Simulation summary

We ran HSE on Rh substituting for Al in zinc-blende aluminum phosphide in No. 216 (with the pure elements as reservoirs) (remark: a hybrid suits this metal reservoir poorly; not checked against measurements) and found that its formation energy (EF = Eg/2) is 2.08 eV, its stable charge state q at midgap EF is 0.00 e, its defect formation energy of the +2 charge state for EF at the valence band edge is 1.30 eV, its defect formation energy of the +1 charge state for EF at the valence band edge is 1.35 eV, its defect formation energy of the 0 charge state for EF at the valence band edge is 2.08 eV and its defect formation energy of the -1 charge state for EF at the valence band edge is 3.62 eV.

When the surface reaction CCHCHC(ads) → CHCHC(ads) + C(ads) on oxygen-covered Ru(0001) (9.8 O atoms/nm²) (1.02 nm² cell) is calculated with rev-vdW-DF2 (remark: this method missed its lab check on clean surfaces' barriers; the barrier may be too high, as the path starts above the reactants' lowest state), the activation energy from the adsorbed reactant is 2.26 eV, the transition-state energy relative to the separately adsorbed products is 0.87 eV and the transition-state energy relative to that on the clean surface, both referenced to the gas phase is 2.47 eV.

We ran optB88-vdW//rev-vdW-DF2 on the reaction CH3CH(CH3)OH* → CH3CH(CH3)O* + H* on Si/Ti-terminated C54-TiSi2(131) (axes a < b < c) (remark: the same calculation in rev-vdW-DF2 missed its lab check) and found that its activation energy from the adsorbed reactant is 0.50 eV and its ETS − E(gas-phase reactant) is -1.06 eV.

When CH3CH2I* → CH3CHI* + H* on Ir(111) already carrying 11.6 × 10¹⁴ F adatoms/cm² (1.03 nm² cell) is calculated with harmonic transition-state theory on r2SCAN+rVV10//rev-vdW-DF2 (remark: the same calculation in rev-vdW-DF2 missed its lab check on clean surfaces' barriers; any barrier to entering the layer is left out), the log₁₀ of the reaction probability per gas-surface collision at 300 °C, without blocking by the layer is 0.0.

When an O atom (neighbours Ga at 1.87 Å (which has 4 O), Ga at 1.88 Å (4 O), In at 2.21 Å (5 O)) in amorphous InGaZnO4 (cooled at 3 K/ps) (defect-free, quenched sample 6, 1 eV broadening, energy scale calibrated to ZnO's measured peak) is calculated with LAK with a full core hole on r2SCAN geometries (remark: not checked against measurements; a learned potential made the glass), the O K-edge absorption cross section at the 1st of 3 peaks is 0.91 Mb, the O K-edge XAS peak cross-section (peak 2 of 3) is 0.85 Mb and the peak absorption cross section σ_peak at the oxygen K edge (3rd peak out of 3) is 1.05 Mb.

When a Li interstitial defect in MgZnO2 in No. 26 (an ordered alloy) is calculated with HSE, the shortest Li–O bond length, q = +1 is 1.94 Å.

We ran PBEsol on HSE06 geometries on Zr substituting for Hf complexed with F substituting for O in o-hafnia in No. 29 (charge 0, spin 1/2, on the O site with 3 Hf at a mean 2.10 Å, about C1 symmetry, nucleus: Hf with 7 O at 2.05 to 2.23 Å, 3.38 Å from the atom with the most spin) (remark: hardly checked against measurements for such a metal; the electron may be partly the host's own; the isotropic part lacks core polarization) and found that its isotropic hyperfine coupling constant of ¹⁷⁷Hf is 25.2 MHz and its ¹⁷⁷Hf dipolar HFC A_dip (A∥ = A_iso + 2A_dip) is -1.05 MHz.

We ran r2SCAN+rVV10//rev-vdW-DF2 on MoO2Br2* → MoOBr2* + O* on I-precovered, Si-terminated tetragonal MoSi2(112) (5.6 I/nm²) (1.24 nm² cell) (remark: the same calculation in rev-vdW-DF2 missed its lab check on clean surfaces' barriers; the barrier may be too high, as the path starts above the reactants' lowest state; the surface itself rearranges; the layer rearranges into a higher form than its reference, and a lower one may exist; the search may have missed a lower arrangement of the layer) and found that its ETS − E(gas-phase reactant) is -1.46 eV and its transition-state energy relative to that on the clean surface, both referenced to the gas phase is 1.86 eV.

We ran r2SCAN+rVV10 on a Si DB backed by three Si atoms near the Si(001)/HfO2 interface (0.7 Å into the Si from interface 2, the lower (001) face of Si against HfO2, total charge 0, reaction: Si• + H2S → Si-SH + H) (remark: one path at one site in one model; the released atom ends up bonded, not free; not checked against measurements) and found that its FS energy referenced to the separated reactants, neutral dangling bond and gas-phase H2S is -0.97 eV.

When S substituting for O in beta-gallium(III) oxide (on the O site with 3 Ga neighbours at a mean 1.91 Å, net spin 1 μB at charge +3 and 0 μB at charge +2) is calculated with HSE (remark: one charge is never the lowest (negative U)), the (3+/2+) thermodynamic transition level above the valence band edge is 0.55 eV and the (3+/2+) thermodynamic transition level below the conduction band edge is 3.66 eV.

When a two-layer heterojunction with WS2 above and polar α-In2Se3 below (√7×√7 on 2×2 cells, rotated by 19°, the polar layer strained to fit, the polar layer's dipole towards WS2, which lies on its fourfold side) is calculated with rev-vdW-DF2 (remark: not checked against measurements), the calculated band gap Eg is 0.77 eV.

We ran HSE on Be substituting for Al in cubic aluminum arsenide (in its lowest form at each charge) (remark: not checked against measurements) and found that its charge-state -1 relaxation volume, Fermi level pinned to the valence band edge is -11.1 Å^3, its relaxation volume of the defect with charge -1, electron chemical potential at the CBM is -7.7 Å^3, its dE_f/dε_∥ ((001) biaxial strain, tension positive, charge state -1, EF = E_VBM) is 55 meV/% and its rate of change of formation energy with axial tensile strain, stress applied along [110] only, charge -1, electron chemical potential at the valence band maximum is 27 meV/%.

We ran ωB97M-V/C-PCM//B3LYP-D4 on the aqueous Ti(OH)2F-OTi(OH)3 + H2O2 reaction (Ti–O cleaved, etchant O–O bond preserved, TiO2 cluster model) (3 further explicit waters, etchant at 1 mol/L, a path on which the metal first binds the new group) (remark: this method missed its lab check; the change with temperature is unreliable; the metal has fewer neighbors than in many solids, so may react far more easily than its film; the metal may hold too few waters; ωB97M-V's barriers on metals are below measured ones; forms with a further bridge, which can be much lower, were left out) and found that its log10(k_Eyring/s⁻¹) per bond at 80 °C with 1 mol/L etchant is 3.7.

When solid La2(C4H14NSi2)6 (C4H14NSi2 has SMILES C[SiH](C)[N-][SiH](C)C) (molecular crystal, space group P-1, 2 formula units per primitive cell) is calculated with rev-vdW-DF2 (remark: this method missed its lab check on differences between like compounds; melting and decomposition are ignored; this method overstates metal-organics' vapor pressures, on average over tenfold; this functional's sublimation energies depend on the pseudopotentials), the log₁₀(P_sat/Pa) at 25 °C is -6.8, the log₁₀(P_sat/Pa) at 100 °C is -0.8, the log₁₀(P_sat/Pa) at 150 °C is 2.0 and the log₁₀(P_sat/Pa) at 200 °C is 4.2.

When random substitution of tungsten by iodine in tungsten (W) in No. 229 (3.0 per 100 lattice sites) is calculated with GGA-PBEsol, the typical I–I nearest-neighbor distance is 5.36 Å, the typical shortest I–W distance for each I atom is 2.75 Å and the typical W–W nearest-neighbor distance is 2.70 Å.

When the reaction Si-O + CH3OH → Si-OCH3 + H-O of one molecule with one Si-O bond in amorphous HfSiO4 (at one 1.63 Å bond picked as typical, with the attacked Si bonded to 4 O, and the leaving O to 1 Si and 1 Hf at an angle of 137° to the bond) is calculated with r2SCAN+rVV10 (remark: this method missed its lab check on reaction energies; a learned potential made the glass; other bonds change too; the search is unsure in glasses with a metal; the attacked bond doesn't fully break), the Gibbs free energy of reaction at 25 °C with each gas at 1 bar is 1.49 eV, the Gibbs free energy of reaction at 400 °C with each gas at 1 bar is 2.30 eV and the Gibbs free energy of reaction at 900 °C with each gas at 1 bar is 3.36 eV.

We ran HISS on V_N near the Al0.25Ga0.75N/GaN(0001) interface, with the Al0.25Ga0.75N pseudomorphic (1.6 Å into the Al0.25Ga0.75N from interface 2, the N face, (000-1), of GaN against Al0.25Ga0.75N) (remark: one site in one model; shallow levels aren't counted) and found that its q(EF = E_VBM), GaN is 3 e and its stable charge state for the Fermi level at the GaN conduction band minimum is -1 e.

We ran PBEsol ΔSCF on r2SCAN+rVV10 geometries on an F atom (in ClF; bonded to Cl) of reacted ClF3 (split into ClF (on O) and 2 × F (on Zr)) on hydroxylated m-ZrO2(-111) at a bridging OH coverage of 4.5 nm⁻² (coverage 0.75 per nm²) (remark: not checked against measurements; other products may be lower) and found that its core-level F 1s binding-energy shift relative to F bonded to Cl in gaseous ClF3, a mean over 3 such atoms is -4.97 eV.

We ran optB86b-vdW on r2SCAN geometries on Sn migration by the vacancy mechanism in NbN in P-6m2 (on N's site, paired with a vacancy of N) (remark: not checked against measurements; an upper bound; activation energies built on it missed their lab check) and found that its migration barrier within the (001) plane is 3.70 eV, its upper bound on the 3D migration barrier is 4.75 eV and its highest saddle-point energy for solute jumps, relative to the most stable solute–vacancy pair is 3.02 eV.

When vacancy-mediated Fe diffusion in silver (Ag) in No. 225 (on Ag's site, paired with a vacancy of Ag) is calculated with RPBE on r2SCAN geometries (remark: the same calculation in r2SCAN missed its lab check on differences between solutes), the intrinsic diffusion activation energy (equilibrium vacancies) is 1.29 eV and the activation energy of diffusion at a fixed vacancy concentration is 0.66 eV.

When vacancy-mediated Rh diffusion in hafnium carbide (HfC) in No. 225 (on C's site, paired with a vacancy of C, rich limits set by the pure elements or spontaneous vacancies, ignoring other compounds) is calculated with PBEsol on r2SCAN geometries (remark: the same calculation in r2SCAN missed its lab check; diffusion in real samples may be far faster), the Q with thermal equilibrium vacancies (Hf-rich limit) is 2.70 eV and the Q with thermal equilibrium vacancies (C-rich limit) is 3.92 eV.

When Pd adatom at a close-packed Al(100) step is calculated with r2SCAN+rVV10 (remark: this method missed its lab check on barriers), the Ea for hopping on the upper terrace is 1.156 eV, the migration barrier along the step bottom, by hopping is 0.639 eV, the descent saddle-point energy for the hop mechanism, relative to the upper-edge adsorption site is 1.375 eV, the ESB for a descending hop (descent transition state relative to terrace transition state) is 0.246 eV, the downhill exchange barrier at the step, from the upper edge is 0.383 eV and the saddle-point energy for step descent by exchange relative to the terrace-diffusion saddle point is -0.746 eV.

We ran HISS on model 3 of the (Si2O)≡Si• dangling bond near the Si(001)/SiO2 interface (0.7 Å into the Si from interface 2, total charge -1, reaction: Si-H + H in a bond of the channel → bare Si + H2) (remark: one path at one site in one model; the bonds that change differ from those named; more than one step, with one saddle converged; the same calculation in HSE06 missed its lab check) and found that its energy of the transition state relative to the neutral dangling bond alone, H2 in the gas and an electron at the conduction edge of Si is 1.19 eV.

We ran HSE06 on r2SCAN+rVV10 geometries on the tetragonal (P42/nmc) phase of Hf0.5Zr0.5O2 doped with Al on 12.5% of cation sites, with 3.12% of the O sites vacant for charge compensation (clamped to the polar phase's (111) plane at 0% biaxial strain, in its own lowest orientation, one quasi-random Hf14Zr14Al4O62 cell) (remark: the same calculation in r2SCAN+rVV10 missed its lab check; the polar phase is strongly distorted; a more distorted form of the stress-free polar phase is lower; the tetragonal cell is distorted, and is tetragonal only on average) and found that its energy referenced to the polar Pca21 film is -56.6 meV per formula unit.